DFT results

Within HSE06, Mn3O4F2 [P2_1/c, #14] is found to have an electronic dielectric constant of 5.92, a refractive index of 2.43, a linear birefringence of 0.358, a R (below E_g) of 0.174 and a high-frequency polarizability α_∞ of 14.0 Å³ per formula unit.

Within HSE06, Sr2SeS [R-3m, #166] is found to have an electronic dielectric constant of 4.45, a refractive index of 2.11, a linear birefringence of 0.004, a R (below E_g) of 0.127 and a high-frequency polarizability α_∞ of 14.7 Å³ per formula unit.

MnScO3 [P6_3cm, #185] was studied in HSE06, where its electronic dielectric constant equals 4.79, its refractive index equals 2.19, its linear birefringence equals 0.140, its R (below E_g) equals 0.139 and its high-frequency polarizability α_∞ equals 7.33 Å³ per formula unit.

barium copper niobate [C2/m, #12] was studied in r2SCAN and HSE06, where its electronic dielectric constant equals 4.61, its ionic dielectric constant equals 39.5, its refractive index equals 2.15, its linear birefringence equals 0.052, its R (below E_g) equals 0.133 and its high-frequency polarizability α_∞ equals 26.8 Å³ per formula unit.

tetragonal potassium azide was studied in HSE06, where its electronic dielectric constant equals 2.47, its refractive index equals 1.57, its linear birefringence equals 0.227, its R (below E_g) equals 0.049 and its high-frequency polarizability α_∞ equals 5.11 Å³ per formula unit. In the lab, it shows an electronic permittivity of 2.3 and a size of the birefringence of 0.14 (at 589 nm, approximate value).

ZnIn2Te4 [I-4] was studied in HSE06, where its electronic dielectric constant equals 8.27, its refractive index equals 2.88, its linear birefringence equals 0.024, its R (below E_g) equals 0.234 and its high-frequency polarizability α_∞ equals 39.5 Å³ per formula unit.

SrTaSbO6 [P-31c, #163] was studied in HSE06, where its electronic dielectric constant equals 3.40, its refractive index equals 1.85, its linear birefringence equals 0.239, its R (below E_g) equals 0.088 and its high-frequency polarizability α_∞ equals 13.9 Å³ per formula unit.

Within HSE06, Bi2Pd(SeO3)4 [P2_1/c, #14] is found to have an electronic dielectric constant of 3.93, a refractive index of 1.98, a linear birefringence of 0.125, a R (below E_g) of 0.108 and a high-frequency polarizability α_∞ of 35.4 Å³ per formula unit.

Within HSE06, TaVO5 [P2_1/c, #14] is found to have an electronic dielectric constant of 4.04, a refractive index of 2.01, a linear birefringence of 0.031, a R (below E_g) of 0.113 and a high-frequency polarizability α_∞ of 13.7 Å³ per formula unit.

calcium amidoborane [C2, #5] was studied in r2SCAN and r2SCAN+rVV10, where its electronic dielectric constant equals 2.81, its ionic dielectric constant equals 2.69, its refractive index equals 1.68, its linear birefringence equals 0.043, its R (below E_g) equals 0.064 and its high-frequency polarizability α_∞ equals 10.8 Å³ per formula unit.

Within HSE06, Y3TaO7 [C222_1, #20] is found to have an electronic dielectric constant of 3.95, a refractive index of 1.99, a linear birefringence of 0.034, a R (below E_g) of 0.109 and a high-frequency polarizability α_∞ of 17.3 Å³ per formula unit.

RbBe2(BO3)F2 [R-3c] was studied in r2SCAN, where its electronic dielectric constant equals 2.16, its ionic dielectric constant equals 2.68, its refractive index equals 1.47, its linear birefringence equals 0.071, its R (below E_g) equals 0.036 and its high-frequency polarizability α_∞ equals 7.50 Å³ per formula unit. In the lab, RbBe2(BO3)F2 (R32) shows a size of the birefringence of 0.08 (single crystal, at 200 nm).

BaSb [P-6m2, #187] was studied in r2SCAN and r2SCAN+rVV10, where its electronic dielectric constant equals 10.1, its ionic dielectric constant equals 4.35, its refractive index equals 3.18, its linear birefringence equals 1.612, its R (below E_g) equals 0.272 and its high-frequency polarizability α_∞ equals 15.4 Å³ per formula unit.

Sr3ErRhO6 [R-3c, #167] was studied in r2SCAN, where its electronic dielectric constant equals 4.41, its ionic dielectric constant equals 8.65, its refractive index equals 2.10, its linear birefringence equals 0.186, its R (below E_g) equals 0.126 and its high-frequency polarizability α_∞ equals 19.7 Å³ per formula unit.

Within HSE06, Mg7NiO8 [P4/mmm, #123] is found to have an electronic dielectric constant of 3.23, a refractive index of 1.80, a linear birefringence of 0.024, a R (below E_g) of 0.081 and a high-frequency polarizability α_∞ of 15.1 Å³ per formula unit.

Within r2SCAN, LiNbO3-type ZnTiO3 [R3c] is found to have an electronic dielectric constant of 5.53, an ionic dielectric constant of 28.5, a refractive index of 2.35, a linear birefringence of 0.144, a R (below E_g) of 0.163 and a high-frequency polarizability α_∞ of 7.36 Å³ per formula unit.